Simulation summary

## a-SiO₂, reaction Si-O + H2O → Si-OH + H-O of one molecule with one Si-O bond, precursor state, intact molecule beside a representative 1.63 Å bond in a 142° Si–O–Si bridge, target Si bound to 4 O, departing O to 2 Si
r²SCAN+rVV10 results
remark: a learned potential made the glass
leaving-group distance d(Si–O_lg) at the attacked Si: 1.63 angstrom
distance from the molecule-derived O to the attacked Si site: 3.19 angstrom
distance of the transferred hydrogen atom from the molecule's oxygen atom: 0.97 angstrom
distance between the leaving O and the transferred H: 2.46 angstrom